Relaxed structures from a DFT study of these cases:
- an O vacancy with added F near the interface of orthorhombic Hf0.5Zr0.5O2(100) on amorphous SiO2
- an O vacancy near the interface of orthorhombic Hf0.5Zr0.5O2(100) on amorphous SiO2

They can include metastable forms and reference structures, such as a clean host or a free molecule. Learned potentials proposed many of the starting structures, and made any amorphous part.

A periodic cell (FHf25O173Si37Zr25, net moment 1 μB), relaxed in r2SCAN:
261
Lattice="11.3069 0 0 0.0483 11.343 0 0 0 25.8547" pbc="T T T"
O 9.682 7.998 0.001
O 11.185 10.28 0.026
O 6.734 1.06 0.143
O 2.877 6.003 0.22
O 4.939 7.638 0.227
O 7.256 8.834 0.237
O 9.306 1.878 0.272
O 0.323 6.775 0.348
O 4.88 4.114 0.402
O 2.448 10.911 0.377
Zr 9.107 4.121 0.945
Hf 1.081 4.963 0.943
Zr 2.426 1.848 0.956
Hf 3.549 9.28 1.05
Zr 11.291 8.618 1.188
Zr 4.654 5.828 1.32
Zr 6.832 10.689 1.267
Hf 10.465 0.619 1.436
Hf 5.917 2.775 1.356
Hf 8.231 7.407 1.399
O 8.799 10.74 1.732
O 4.255 1.597 1.776
O 10.911 3.679 1.826
O 6.604 6.202 1.858
O 1.853 8.449 1.888
O 7.693 3.325 2.427
O 2.03 3.425 2.438
O 5.317 10.094 2.404
O 0.94 1.099 2.467
O 8.902 5.614 2.58
O 9.913 7.934 2.56
O 6.49 1.027 2.736
O 3.233 5.597 2.705
O 4.158 7.929 2.656
O 11.039 10.245 2.686
O 0.71 6.117 2.947
O 5.294 4.032 3
O 7.482 8.688 2.957
O 3.01 10.735 3.045
O 9.786 1.619 3.112
Zr 4.601 0.518 3.62
Zr 0.266 2.862 3.622
Zr 2.422 7.337 3.627
Zr 7.065 5.125 3.654
Zr 9.27 9.709 3.723
Hf 7.95 1.821 4.02
Hf 3.432 4.086 4.038
Hf 10.311 6.309 4.015
Hf 5.647 8.604 3.961
Hf 1.256 10.895 3.99
O 3.491 1.992 4.463
O 10.329 4.245 4.513
O 5.821 6.542 4.462
O 1.236 8.804 4.501
O 8.084 11.107 4.521
O 0.506 1.298 5.049
O 5.06 10.35 5.038
O 7.297 3.565 5.062
O 2.747 5.828 5.146
O 9.569 8.105 5.057
O 1.68 3.567 5.239
O 8.471 5.841 5.218
O 6.177 1.306 5.332
O 3.941 8.097 5.261
O 10.711 10.398 5.279
O 4.688 4.264 5.72
O 0.176 6.53 5.726
O 6.959 8.823 5.672
O 2.461 11.092 5.735
O 9.164 2.021 5.764
Zr 2.305 1.815 6.301
Zr 9.111 4.095 6.302
Zr 4.573 6.363 6.289
Zr 0.073 8.647 6.279
Zr 6.853 10.903 6.294
Hf 10.37 0.647 6.625
Hf 8.125 7.441 6.59
Hf 3.649 9.694 6.621
Hf 5.863 2.888 6.667
Hf 1.366 5.151 6.67
O 6.434 6.242 7.102
O 1.93 8.56 7.125
O 4.134 1.751 7.197
O 10.953 3.979 7.167
O 8.684 10.847 7.166
O 0.829 1.15 7.642
O 9.89 7.975 7.648
O 7.628 3.446 7.722
O 3.152 5.67 7.709
O 5.401 10.254 7.673
O 8.785 5.707 7.841
O 11.04 10.24 7.845
O 1.992 3.41 7.949
O 4.283 7.997 7.865
O 6.524 1.177 7.978
O 7.513 8.579 8.326
O 9.767 1.762 8.435
O 5.241 3.964 8.424
O 0.753 6.285 8.351
O 3.053 10.826 8.394
Zr 6.947 5.24 8.912
Zr 2.504 7.465 8.887
Zr 9.21 9.768 8.901
Zr 4.742 0.657 8.98
Zr 0.174 2.91 8.971
Hf 10.207 6.458 9.184
Hf 1.207 10.87 9.176
Hf 5.705 8.729 9.296
Hf 7.931 1.94 9.354
Hf 3.426 4.066 9.351
O 5.698 6.63 9.678
O 1.205 8.81 9.651
O 10.3 4.386 9.81
O 8.227 11.283 9.94
O 3.509 1.98 10.011
O 0.591 1.251 10.194
O 9.609 8.191 10.248
O 2.735 5.854 10.259
O 5.141 10.48 10.281
O 7.301 3.724 10.408
O 8.411 6.013 10.405
O 10.696 10.425 10.392
O 3.894 8.229 10.54
O 6.174 1.481 10.632
O 1.606 3.579 10.634
O 4.667 4.32 11.049
O 11.316 6.593 11.014
O 7.02 8.965 10.952
O 2.241 10.872 11.148
O 9.16 2.222 11.156
Zr 4.474 6.432 11.448
Zr 9.034 4.311 11.492
Zr 0.15 8.708 11.463
Zr 2.178 1.59 11.554
Hf 10.044 0.462 11.729
Zr 6.76 10.985 11.685
Hf 1.252 5.317 11.829
Hf 8.259 7.598 11.856
Hf 5.906 3.06 12.105
O 6.407 6.416 12.157
O 1.856 8.247 12.28
Hf 3.383 9.54 12.301
O 10.883 4.045 12.462
O 8.497 11.112 12.583
O 0.227 1.537 12.776
O 3.037 5.808 12.83
O 9.908 8.234 12.914
O 3.496 1 12.971
O 8.791 5.838 13.003
O 11.032 10.361 12.978
O 6.113 1.286 13.146
O 5.194 10.406 13.107
O 7.451 3.838 13.211
O 4.634 7.783 13.171
O 1.909 3.302 13.268
Si 0.287 2.991 13.433
O 4.544 3.422 13.58
Si 6.121 7.279 13.574
O 7.31 8.325 13.553
Si 4.821 0.522 13.798
O 0.821 5.854 13.769
Si 7.807 5.174 14.139
Si 10.389 9.315 14.056
O 2.739 9.875 14.17
Si 2.306 6.103 14.313
Si 3.177 3.5 14.394
O 6.489 6.051 14.615
O 0.361 8.708 14.825
F 11.072 3.075 14.889
O 2.613 7.423 15.148
O 2.897 4.872 15.186
Si 1.941 8.895 15.156
O 9.291 9.669 15.194
O 4.784 0.695 15.423
O 2.841 2.322 15.453
O 8.68 4.942 15.472
O 0.402 0.153 16.168
O 9.466 7.335 16.331
O 9.473 1.698 16.448
Si 4.075 1.836 16.37
O 4.971 3.202 16.54
Si 9.256 8.912 16.646
Si 9.39 5.766 16.682
O 1.909 9.396 16.71
Si 10.97 1.321 17.032
O 10.813 5.064 17.006
O 7.419 3.118 17.241
O 0.568 2.655 17.314
Si 0.667 10.264 17.252
O 7.837 9.143 17.448
O 10.556 9.464 17.477
Si 5.98 3.632 17.73
Si 8.638 2.224 17.75
O 3.657 1.391 17.876
Si 11.07 3.856 18.062
O 6.067 5.204 18.142
O 8.611 5.617 18.076
O 8.051 0.994 18.617
O 9.678 3.166 18.596
O 1.111 10.961 18.656
Si 7.086 8.936 18.907
O 5.536 2.779 19.029
Si 7.325 5.838 18.996
O 5.462 9.061 19.178
Si 4.246 1.853 19.334
O 0.601 4.377 19.317
O 7.322 7.404 19.337
O 1.233 6.931 19.738
Si 8.458 0.121 19.915
O 7.771 10.026 19.888
O 10.085 11.269 19.957
O 4.738 0.546 20.12
Si 0.313 10.869 20.066
O 3.281 2.651 20.382
O 7.459 5.055 20.397
Si 1.132 5.441 20.374
O 3.043 8.778 20.38
O 0.41 9.318 20.441
Si 4.657 8.804 20.589
Si 1.548 8.219 20.678
O 2.611 5.087 20.891
O 0.936 0.476 21.169
O 8.041 0.948 21.221
O 5.063 4.371 21.182
O 5.119 7.442 21.344
Si 3.554 3.905 21.412
Si 4.695 0.169 21.7
Si 6.567 4.622 21.672
O 0.185 5.483 21.695
O 5.043 9.937 21.686
O 1.274 7.805 22.221
O 3.264 0.454 22.338
O 7.202 3.268 22.258
Si 7.261 1.671 22.404
O 5.782 1.032 22.526
Si 1.693 0.672 22.567
O 6.483 5.782 22.803
Si 0.504 6.535 22.891
Si 5.426 7.013 22.881
O 3.375 3.672 23.014
O 1.392 2.145 23.166
O 4.068 6.639 23.663
O 10.436 6.772 23.698
O 6.134 8.213 23.734
O 1.256 10.926 23.678
O 8.105 1.409 23.767
O 1.609 6.065 23.962
Si 2.518 2.857 24.132
Si 2.819 6.896 24.695
O 3.318 1.735 24.961
O 2.636 8.435 25.164
Si 5.869 8.667 25.246
Si 7.929 1.901 25.271
Si 10.189 6.448 25.282
Si 1.145 11.105 25.264
O 1.883 3.583 25.493
O 10.679 4.792 25.522
O 7.437 3.403 25.636
O 5.195 10.092 25.628
O 0.6 1.231 25.789
O 8.639 5.905 25.817

A periodic cell (FHf25O173Si37Zr25, net moment 1 μB), relaxed in r2SCAN:
261
Lattice="11.3069 0 0 0.0483 11.343 0 0 0 25.8547" pbc="T T T"
O 11.188 10.257 0.042
O 2.879 5.99 0.133
O 6.708 1.079 0.214
O 4.961 7.64 0.213
O 7.279 8.839 0.231
O 9.295 1.909 0.33
O 0.368 6.779 0.272
O 4.845 4.1 0.424
O 2.452 10.903 0.361
Zr 2.416 1.846 0.951
Zr 9.115 4.136 0.981
Hf 1.103 4.98 0.957
Hf 3.563 9.27 1.012
Zr 11.295 8.587 1.186
Zr 4.641 5.838 1.295
Zr 6.829 10.679 1.284
Hf 5.897 2.788 1.405
Hf 8.23 7.396 1.382
Hf 10.466 0.611 1.451
O 8.797 10.751 1.742
O 4.237 1.597 1.784
O 10.923 3.703 1.849
O 6.602 6.187 1.847
O 1.874 8.444 1.851
O 2.03 3.416 2.444
O 5.299 10.094 2.393
O 0.939 1.098 2.469
O 7.69 3.328 2.467
O 9.898 7.937 2.546
O 8.9 5.622 2.589
O 4.17 7.918 2.643
O 3.187 5.595 2.651
O 11.042 10.237 2.692
O 6.473 1.028 2.77
O 0.694 6.162 2.919
O 7.474 8.701 2.939
O 5.284 4.054 3.02
O 9.794 1.622 3.126
O 3.002 10.737 3.054
Zr 4.582 0.518 3.631
Zr 0.265 2.864 3.632
Zr 2.431 7.353 3.618
Zr 7.067 5.133 3.667
Zr 9.27 9.712 3.724
Hf 7.949 1.827 4.038
Hf 3.425 4.102 4.03
Hf 10.312 6.322 4.022
Hf 5.649 8.612 3.96
Hf 1.254 10.9 3.998
O 3.499 2.013 4.468
O 10.34 4.262 4.521
O 5.824 6.553 4.462
O 1.244 8.807 4.493
O 8.095 11.112 4.525
O 5.074 10.358 5.038
O 0.515 1.304 5.062
O 7.299 3.58 5.081
O 2.758 5.842 5.124
O 9.579 8.112 5.054
O 1.681 3.583 5.24
O 8.477 5.852 5.225
O 3.948 8.109 5.262
O 10.724 10.404 5.288
O 6.195 1.317 5.351
O 4.685 4.278 5.725
O 0.188 6.542 5.723
O 6.971 8.829 5.665
O 2.478 11.106 5.736
O 9.178 2.036 5.772
Zr 2.32 1.831 6.307
Zr 9.12 4.107 6.312
Zr 4.588 6.372 6.291
Zr 0.083 8.657 6.288
Zr 6.867 10.913 6.301
Hf 10.385 0.659 6.636
Hf 8.134 7.455 6.598
Hf 3.66 9.707 6.626
Hf 5.874 2.905 6.676
Hf 1.377 5.166 6.669
O 6.446 6.254 7.108
O 1.941 8.572 7.127
O 4.146 1.764 7.195
O 10.963 4.001 7.178
O 8.702 10.855 7.159
O 9.905 7.987 7.648
O 0.848 1.167 7.657
O 7.646 3.46 7.735
O 3.16 5.692 7.705
O 5.413 10.267 7.673
O 2.009 3.431 7.941
O 8.799 5.722 7.854
O 4.295 8.012 7.875
O 11.056 10.258 7.863
O 6.531 1.204 7.981
O 7.526 8.593 8.325
O 9.784 1.771 8.441
O 5.26 3.99 8.43
O 0.769 6.306 8.355
O 3.065 10.837 8.399
Zr 6.97 5.25 8.929
Zr 2.518 7.481 8.895
Zr 9.217 9.791 8.912
Zr 4.759 0.673 8.986
Zr 0.198 2.928 8.977
Hf 10.226 6.47 9.194
Hf 1.225 10.897 9.193
Hf 5.722 8.748 9.301
Hf 7.949 1.948 9.358
Hf 3.443 4.087 9.351
O 5.725 6.648 9.688
O 1.226 8.837 9.662
O 10.331 4.4 9.828
O 8.171 11.277 9.88
O 3.525 2.011 9.98
O 0.601 1.275 10.22
O 9.633 8.207 10.245
O 2.76 5.874 10.268
O 5.165 10.496 10.281
O 7.338 3.736 10.427
O 8.443 6.018 10.423
O 10.701 10.463 10.42
O 6.189 1.501 10.642
O 1.619 3.61 10.614
O 3.912 8.246 10.555
O 0.034 6.605 11.03
O 7.044 8.975 10.952
O 4.681 4.331 11.062
O 9.204 2.228 11.159
O 2.278 10.911 11.165
Zr 9.091 4.312 11.518
Zr 4.501 6.448 11.457
Zr 0.164 8.727 11.465
Zr 2.219 1.649 11.565
Zr 6.81 11.003 11.675
Hf 10.171 0.528 11.781
Hf 1.281 5.329 11.858
Hf 8.28 7.609 11.852
Hf 5.953 3.081 12.109
O 6.432 6.428 12.17
O 1.862 8.285 12.3
Hf 3.399 9.562 12.303
O 10.927 4.039 12.531
O 8.564 11.153 12.528
O 0.387 1.598 12.799
O 3.049 5.892 12.845
O 9.925 8.267 12.903
O 3.574 1.096 12.953
O 8.829 5.865 13.019
O 11.067 10.396 13.018
O 5.209 10.436 13.091
O 6.181 1.305 13.162
O 2.05 3.4 13.194
O 7.506 3.855 13.216
O 4.663 7.808 13.189
O 7.336 8.349 13.549
Si 0.409 3.048 13.564
O 4.663 3.51 13.621
Si 6.15 7.301 13.582
Si 4.868 0.554 13.782
O 0.849 5.884 13.807
Si 7.838 5.194 14.141
Si 10.387 9.337 14.056
O 2.73 9.925 14.168
Si 2.331 6.179 14.34
Si 3.266 3.589 14.376
O 6.53 6.079 14.628
F 10.063 2.018 14.794
O 0.341 8.729 14.851
O 2.972 4.952 15.188
O 2.595 7.501 15.203
Si 1.918 8.977 15.175
O 9.248 9.678 15.16
O 4.788 0.692 15.41
O 2.897 2.405 15.431
O 8.698 4.944 15.485
O 0.197 0.181 15.953
Si 10.675 1.522 16.208
Si 4.106 1.851 16.346
O 9.429 7.367 16.371
O 5.075 3.162 16.517
Si 9.205 8.957 16.628
Si 9.378 5.793 16.699
O 1.833 9.592 16.697
O 0.249 2.657 16.941
O 9.327 1.201 17.011
O 10.804 5.105 17.031
Si 0.539 10.44 17.157
O 7.49 3.066 17.396
O 7.782 9.178 17.428
O 10.484 9.572 17.436
O 3.646 1.417 17.848
Si 6.013 3.602 17.753
Si 11.05 3.815 17.987
Si 8.603 2.156 18.098
O 6.072 5.184 18.119
O 8.616 5.579 18.09
O 0.804 -0.001 18.474
O 9.751 3.132 18.707
Si 7.06 8.909 18.887
O 5.487 2.795 19.045
Si 7.318 5.812 18.987
O 7.88 1.155 19.116
O 0.747 4.248 19.168
O 5.443 9.028 19.166
Si 4.217 1.843 19.328
O 7.319 7.38 19.293
O 1.231 6.85 19.608
O 7.755 9.939 19.915
Si 0.297 10.93 19.944
O 0.574 9.357 20.023
O 10.04 11.216 19.971
Si 8.419 0.018 20.13
O 4.701 0.524 20.105
Si 1.165 5.363 20.26
O 3.247 2.618 20.389
O 7.443 5.024 20.383
O 3.074 8.627 20.383
Si 1.524 8.172 20.513
Si 4.676 8.741 20.593
O 2.642 5.074 20.826
O 0.919 0.412 21.142
O 5.064 4.3 21.224
O 5.222 7.406 21.34
Si 3.539 3.879 21.408
O 8.103 0.59 21.58
O 0.203 5.426 21.579
Si 4.659 0.14 21.686
Si 6.584 4.54 21.662
O 5.017 9.907 21.672
O 1.019 7.867 22.024
O 7.253 3.151 22.137
O 3.226 0.409 22.323
O 5.725 1.021 22.524
Si 7.241 1.579 22.485
Si 1.656 0.633 22.552
O 6.522 5.693 22.809
Si 0.453 6.529 22.765
Si 5.496 6.958 22.879
O 3.304 3.673 23.002
O 1.353 2.11 23.145
O 4.117 6.62 23.637
O 10.411 6.68 23.642
O 6.202 8.159 23.735
O 1.22 10.902 23.675
O 1.635 6.166 23.794
O 8.045 1.443 23.874
Si 2.466 2.84 24.12
Si 2.834 6.904 24.623
O 3.281 1.725 24.943
O 2.687 8.441 25.109
Si 5.901 8.659 25.228
Si 10.205 6.424 25.25
Si 1.135 11.09 25.265
Si 7.902 1.932 25.365
O 1.849 3.579 25.482
O 10.69 4.786 25.544
O 5.224 10.087 25.599
O 7.408 3.432 25.708
O 0.585 1.214 25.79
O 8.646 5.893 25.808
O 9.7 7.971 25.831

A periodic cell (FHf25O173Si37Zr25, net moment 1 μB), relaxed in r2SCAN:
261
Lattice="11.3069 0 0 0.0483 11.343 0 0 0 25.8547" pbc="T T T"
O 11.167 10.27 0.022
O 6.715 1.071 0.139
O 2.859 6.006 0.128
O 4.928 7.658 0.223
O 9.292 1.877 0.261
O 0.339 6.777 0.28
O 7.254 8.843 0.253
O 4.867 4.122 0.384
O 2.428 10.919 0.351
Zr 2.403 1.84 0.946
Zr 9.101 4.116 0.928
Hf 1.082 4.976 0.937
Hf 3.541 9.304 1.048
Zr 11.285 8.598 1.169
Hf 5.896 2.781 1.34
Zr 4.627 5.842 1.281
Zr 6.82 10.701 1.258
Hf 10.45 0.611 1.42
Hf 8.223 7.392 1.381
O 8.783 10.742 1.726
O 4.239 1.596 1.758
O 10.907 3.683 1.807
O 6.583 6.196 1.836
O 1.851 8.44 1.864
O 0.924 1.087 2.437
O 7.673 3.323 2.408
O 2.011 3.411 2.445
O 5.309 10.082 2.386
O 9.902 7.927 2.538
O 3.187 5.582 2.648
O 8.888 5.609 2.569
O 6.468 1.027 2.731
O 4.147 7.916 2.652
O 11.025 10.233 2.67
O 0.687 6.13 2.916
O 5.273 4.034 2.99
O 7.478 8.667 2.956
O 2.999 10.725 2.998
O 9.771 1.628 3.089
Zr 4.582 0.512 3.603
Zr 0.248 2.857 3.608
Zr 7.049 5.122 3.636
Zr 2.413 7.325 3.615
Zr 9.255 9.7 3.709
Hf 5.644 8.593 3.947
Hf 7.936 1.822 4.005
Hf 3.419 4.084 4.021
Hf 10.298 6.306 4.006
Hf 1.245 10.883 3.96
O 3.485 1.993 4.435
O 10.329 4.25 4.5
O 5.812 6.535 4.454
O 1.238 8.794 4.488
O 8.083 11.113 4.506
O 0.494 1.28 4.991
O 7.283 3.567 5.049
O 9.569 8.097 5.043
O 5.055 10.341 5.01
O 2.738 5.816 5.127
O 8.46 5.842 5.209
O 6.169 1.308 5.332
O 1.681 3.55 5.269
O 3.941 8.082 5.26
O 10.707 10.386 5.256
O 9.157 2.038 5.737
O 4.683 4.267 5.712
O 0.173 6.519 5.722
O 6.958 8.826 5.658
O 2.477 11.088 5.693
Zr 2.298 1.788 6.281
Zr 9.1 4.104 6.294
Zr 4.576 6.352 6.284
Zr 0.07 8.636 6.267
Zr 6.833 10.899 6.283
Hf 10.351 0.648 6.576
Hf 8.122 7.448 6.585
Hf 3.652 9.677 6.601
Hf 5.863 2.889 6.658
Hf 1.347 5.133 6.688
O 6.432 6.266 7.103
O 1.921 8.581 7.132
O 4.111 1.794 7.185
O 10.937 3.967 7.154
O 8.658 10.864 7.15
O 0.804 1.153 7.543
O 9.88 7.99 7.643
O 5.391 10.254 7.646
O 7.621 3.462 7.718
O 3.144 5.681 7.713
O 8.787 5.726 7.839
O 11.01 10.244 7.804
O 4.265 7.998 7.877
O 6.495 1.206 7.999
O 1.937 3.466 8.096
O 7.5 8.592 8.324
O 9.739 1.757 8.41
O 5.253 4.034 8.404
O 0.747 6.28 8.351
O 3.055 10.825 8.358
Zr 6.971 5.265 8.922
Zr 2.499 7.426 8.904
Zr 9.186 9.8 8.887
Zr 4.685 0.67 8.981
Zr 0.1 2.886 8.979
Hf 1.2 10.794 9.096
Hf 10.213 6.495 9.192
Hf 3.506 4.111 9.348
Hf 5.693 8.726 9.299
Hf 7.902 1.963 9.365
O 1.119 8.726 9.589
O 5.685 6.622 9.693
O 10.28 4.417 9.793
O 0.717 1.2 10.014
O 3.593 2.148 9.953
O 8.229 11.313 9.96
O 2.7 5.819 10.347
O 9.596 8.262 10.251
O 5.146 10.485 10.254
O 7.319 3.741 10.417
O 8.411 6.053 10.41
O 10.683 10.479 10.352
O 3.884 8.196 10.573
O 6.189 1.496 10.681
O 1.369 3.468 11.017
O 11.216 6.653 11.034
O 7.01 8.974 10.95
O 9.249 2.273 11.123
O 4.702 4.345 11.094
O 2.039 10.504 11.237
Zr 2.329 1.287 11.379
Zr 0.161 8.797 11.432
Zr 9.064 4.36 11.503
Zr 4.486 6.405 11.5
Hf 10.014 0.473 11.716
Zr 6.739 10.981 11.688
Hf 8.277 7.63 11.853
Hf 1.26 5.742 12.114
Hf 5.908 3.058 12.175
O 6.415 6.457 12.174
O 1.806 7.956 12.251
Hf 3.343 9.393 12.392
O 0.321 1.531 12.523
Si 0.659 3.085 12.507
O 10.869 4.247 12.565
O 8.473 11.151 12.597
O 9.952 8.24 12.893
O 3.487 0.922 12.973
O 8.78 5.884 13.019
O 11.014 10.387 12.997
O 3.154 5.873 13.053
O 5.157 10.361 13.09
O 6.094 1.253 13.186
O 7.462 3.862 13.245
O 4.655 7.812 13.227
O 1.906 3.514 13.43
O 7.332 8.367 13.55
O 4.556 3.406 13.635
Si 6.152 7.315 13.593
Si 4.805 0.468 13.811
O 0.92 6.043 14.042
Si 10.381 9.313 14.055
Si 7.827 5.203 14.165
O 2.654 9.791 14.204
Si 3.183 3.543 14.458
O 6.514 6.093 14.638
Si 2.44 6.16 14.563
F 11.041 2.554 14.715
O 0.32 8.716 14.89
O 9.22 9.635 15.134
Si 1.874 8.93 15.312
O 4.75 0.602 15.44
O 3.036 4.892 15.363
O 2.644 7.498 15.432
O 2.892 2.33 15.496
O 8.697 4.987 15.506
O 0.337 0.284 15.94
Si 11.08 1.78 16.091
Si 4.114 1.785 16.391
O 9.527 1.658 16.498
O 9.472 7.374 16.463
O 5.12 3.065 16.569
Si 9.18 8.967 16.625
Si 9.409 5.785 16.738
O 1.753 9.618 16.793
O 10.833 5.072 17.038
O 0.592 2.708 17.126
Si 0.478 10.549 17.173
O 7.54 3.025 17.423
O 7.745 9.175 17.4
O 10.402 9.707 17.415
Si 6.065 3.512 17.803
O 3.658 1.371 17.901
Si 8.797 2.144 17.851
Si 11.163 3.831 18.04
O 8.649 5.535 18.128
O 6.104 5.094 18.18
O 0.621 0.128 18.499
O 8.314 0.84 18.652
O 9.858 3.068 18.666
Si 7.065 8.905 18.877
Si 7.343 5.783 19.011
O 5.575 2.672 19.095
O 7.305 7.364 19.242
O 5.459 9.053 19.191
O 0.771 4.317 19.257
Si 4.237 1.808 19.372
O 1.322 6.892 19.647
O 0.699 9.405 19.924
O 7.795 9.924 19.898
Si 8.495 0.002 20.015
Si 0.319 10.956 19.996
O 4.653 0.476 20.159
Si 1.204 5.423 20.326
O 10.08 11.095 20.346
O 3.3 2.644 20.417
O 7.49 5.076 20.45
Si 1.577 8.227 20.533
O 3.128 8.677 20.478
Si 4.731 8.771 20.635
O 2.66 5.099 20.917
O 1.064 0.442 21.111
O 7.92 0.897 21.205
O 5.1 4.353 21.206
Si 3.587 3.904 21.436
O 5.268 7.419 21.352
O 0.198 5.512 21.602
Si 4.689 0.129 21.745
Si 6.598 4.609 21.712
O 5.115 9.912 21.728
O 0.981 7.967 22.025
O 7.237 3.248 22.273
O 3.276 0.359 22.434
Si 7.229 1.651 22.418
Si 1.708 0.642 22.565
O 5.732 1.064 22.551
Si 0.433 6.623 22.774
O 6.51 5.739 22.872
Si 5.491 7.002 22.905
O 3.388 3.683 23.035
O 1.418 2.13 23.136
O 4.095 6.684 23.64
O 10.387 6.742 23.645
O 1.187 10.922 23.658
O 8.088 1.368 23.767
O 1.615 6.244 23.794
O 6.195 8.2 23.758
Si 2.517 2.853 24.129
Si 2.817 6.952 24.637
O 3.313 1.737 24.965
O 2.651 8.479 25.141
Si 10.184 6.436 25.242
Si 1.116 11.101 25.247
Si 7.916 1.899 25.261
Si 5.874 8.677 25.25
O 1.864 3.586 25.478
O 10.679 4.791 25.505
O 7.428 3.404 25.613
O 5.2 10.106 25.614
O 0.576 1.229 25.766
O 8.633 5.893 25.797
O 9.677 7.981 25.832
